[PBEsol on r2SCAN geometries] excess Ta atom in non-crystalline SiO2, charge +1, mean over cells (remark: the same calculation in r2SCAN missed its lab check; a learned potential made the glass; a lower path may be missing; an electronic state is unsure): diffusion barrier for 10 Å of travel starting at the global-minimum site = 3.62 eV
[DD-PBE0 on r2SCAN geometries] excess Y atom in non-crystalline Zr2Al2O7, charge +3, mean over cells (remark: not checked against measurements; a learned potential made the glass; a lower path may be missing): diffusion barrier for 10 Å of travel starting at the global-minimum site = 4.36 eV
[DD-PBE0 on r2SCAN geometries] interstitial Rh atom in sp²-bonded a-BN, charge 0, mean over cells (remark: not checked against measurements; the glass is a bond-switching model; the guest binds to a flaw of the glass in some cells; may be too low, as a lower state was found): diffusion barrier for 10 Å of travel starting at the global-minimum site = 1.83 eV
[DD-PBE0 on r2SCAN geometries] excess Ge atom in non-crystalline Si4O5N2, charge 0, mean over cells (remark: not checked against measurements; a learned potential made the glass): diffusion barrier for 10 Å of travel starting at the global-minimum site = 3.72 eV